DFT results

According to B2GP-PLYP-D3(BJ)//ωB97X-D3(BJ), the gas-phase ion-pair formation e⁻ + PhCN → C7H4N⁺ (SMILES N#Cc1[c]cccc1) + H⁻ + e⁻ (parent molecule: benzonitrile) (remark: not checked against measurements) has a thermochemical threshold energy at 0 K of 13.29 eV. According to r2SCAN-D4//ωB97X-D3(BJ), the gas-phase dissociative electron attachment e⁻ + HfOI → HfO⁻ + I (remark: not checked against measurements; includes a large, rough spin-orbit shift) has a thermochemical threshold energy at 0 K of 2.30 eV. According to B2GP-PLYP-D3(BJ)//ωB97X-D3(BJ), the gas-phase dissociative ionization e⁻ + GeHI3 → GeHI2⁺ + I + 2 e⁻ (remark: not checked against measurements) has a thermochemical threshold energy at 0 K of 10.08 eV. According to CCSD(T)//ωB97X-D3(BJ), the gas-phase dissociative ionization e⁻ + SeH(OEt) → SeH + OEt⁺ (rearranged) + 2 e⁻ (remark: not checked against measurements) has a thermochemical threshold energy at 0 K of 8.52 eV. At the PBE0-D3(BJ)//ωB97X-D3(BJ) level, the gas-phase dissociative electron attachment e⁻ + GaMe2Br → GaMe2 + Br⁻ (remark: not checked against measurements) shows a thermochemical threshold energy at 0 K of 0.84 eV. According to ωB97M-V//ωB97X-D3(BJ), the gas-phase dissociative ionization e⁻ + i-C3F7OCH3 → CH3OCFCF3⁺ + CF3 + 2 e⁻ (parent molecule: heptafluoroisopropyl methyl ether) has a thermochemical threshold energy at 0 K of 11.23 eV. At the B2GP-PLYP-D3(BJ)//ωB97X-D3(BJ) level, the gas-phase ion-pair formation e⁻ + NbI → Nb⁺ + I⁻ + e⁻ (remark: not checked against measurements; an atom's spin-orbit lowering may be too small) shows a thermochemical threshold energy at 0 K of 7.10 eV. At the B2GP-PLYP-D3(BJ)//ωB97X-D3(BJ) level, the gas-phase dissociative ionization e⁻ + SiMeI2 → SiMeI + I⁺ + 2 e⁻ (remark: not checked against measurements) shows a thermochemical threshold energy at 0 K of 12.28 eV. At the B2GP-PLYP-D3(BJ)//ωB97X-D3(BJ) level, the electron-induced dipolar dissociation of gaseous CF3SO3H into F⁻ and CF2SO2OH⁺ (parent molecule: trifluoromethanesulfonic acid) (remark: not checked against measurements) shows a thermochemical threshold energy at 0 K of 10.77 eV. At the PBE0-D3(BJ)//ωB97X-D3(BJ) level, the gas-phase dissociative ionization e⁻ + butyrolactone → C4H5O2⁺ (SMILES O=C1[CH]CCO1) (rearranged) + H + 2 e⁻ (parent molecule: γ-butyrolactone) shows a thermochemical threshold energy at 0 K of 12.32 eV. According to ωB97M-V//ωB97X-D3(BJ), the gas-phase dissociative ionization e⁻ + Sn(NEtMe)3 → Sn(NEtMe)2 + NEtMe⁺ (rearranged) + 2 e⁻ (remark: not checked against measurements) has a thermochemical threshold energy at 0 K of 5.94 eV. According to B2GP-PLYP-D3(BJ)//ωB97X-D3(BJ), gas-phase negative ion formation via e⁻ + MoO2HCl → MoO2H⁻ + Cl (remark: not checked against measurements) has a thermochemical threshold energy at 0 K of 2.57 eV.